Calculated properties

- nickel disilicide (Fm-3m), nickel-on-silicon-site plus silicon monovacancy pair: DFT-PBEsol (remark: the same calculation in r2SCAN missed its lab check on diffusion in compounds; which defect holds an off-stoichiometry is unsure) diffusion activation energy Q, E_f + Em, stoichiometric composition at 300 °C 3.30 eV
- AuAl (P2_1/m), interstitial Au, beta = 92°: DFT-PBEsol (remark: the same calculation in r2SCAN missed its lab check on diffusion in compounds) activation energy of diffusion, formation plus migration, across (001), stoichiometric crystal at 300 °C 2.68 eV
- Ir adatom on MnP-structured IrSi(011) with Si termination, bulk-truncated surface, most stable termination: RPBE (remark: the same calculation in r2SCAN missed its lab check on pure metals' adatoms; the perfect crystal would probably distort at 0 K; the crystal distorts easily, so it may depend on the cell; may not be converged with the cell's size) activation energy for diffusion perpendicular to [100] (formation + migration), stoichiometric crystal at 300 °C 2.31 eV
- rhodium silicide (Pnma), V_Rh-V_Si divacancy: DFT-PBEsol (remark: the same calculation in r2SCAN missed its lab check on diffusion in compounds; a lower path may exist) activation energy for diffusion along c (formation + migration), stoichiometric crystal at 300 °C 5.66 eV
- hafnium disilicide (Cmcm), hafnium-on-silicon-site plus silicon monovacancy pair: DFT (r2SCAN) (remark: this method missed its lab check on diffusion in compounds) activation energy for diffusion along c (formation + migration), stoichiometric crystal at 300 °C 5.42 eV, c-direction migration barrier Em (reference: lowest metastable intermediate on the path) 1.22 eV
- surface V_Ca on CaSi(001) (CrB prototype, Ca/Si termination), ideal, unreconstructed surface: DFT (r2SCAN) (remark: this method missed its lab check on pure metals' adatoms; its lowest form is Si vacancy plus Si on Ca's site; may not be converged with the cell's size; this ideal face wouldn't be stable in equilibrium; uses lower magnetic states in which it wasn't relaxed) diffusion activation energy parallel to [100], including the defect formation energy, for the stoichiometric crystal at 300 °C 2.76 eV
- HfSi (Pnma), Si on Hf's site paired with one Hf vacancy: DFT-PBEsol (remark: the same calculation in r2SCAN missed its lab check on diffusion in compounds; a lower path may exist) activation energy for diffusion along c (formation + migration), stoichiometric crystal at 300 °C 8.38 eV